{"formula": "ordered TiIn0.5Ga0.5", "sg": "P4/mmm, #123", "case": "cell parameters taken from Ti2InAl", "xc": "HSEsol", "density of states within about 0.2 eV of the Fermi energy [states/eV per atom]": 0.505, "mean Fermi velocity ⟨v_F⟩ [10⁵ m/s]": 4.290}
{"formula": "Cu2YMg2", "sg": "I4/mmm, #139", "xc": "PBEsol", "density of states within about 0.2 eV of the Fermi energy [states/eV per atom]": 0.600}